{"formula": "Bi2SiO5", "sg": "Cmc21", "xc": "PBE0", "electronic part of the relative permittivity (ε_el)": 4.28, "frequency of the softest optical mode at the Brillouin-zone center [cm⁻¹]": 54, "highest zone-centre vibrational frequency including the LO shift [cm⁻¹]": 1081}
{"formula": "orthorhombic Ca-La-Ir compound Ca2LaIr(031) slab", "sg": "Pnma", "xc": "r2SCAN+rVV10", "surface energy [J/m^2]": 0.69}